Sc$_{4}$YAlN$_{6}$ [#12] / DFT-PBE (remark: doubtful: the gap is so narrow that the bands may be inverted) / conduction-band effective mass: 0.26 m_0
Hg4SSe2Te [Amm2] / DFT (LDA) (remark: doubtful) / G$_{Hill}$: 14.54 GPa / Young's modulus E in the Hill approximation: 40.12 GPa / ν$_{H}$: 0.379 / polycrystalline longitudinal sound velocity: 3.036 km s⁻¹ / transverse sound velocity v$_{t}$ of the polycrystalline aggregate: 1.338 km s⁻¹ / θ$_{D}$ from the mean sound velocity: 147.0 K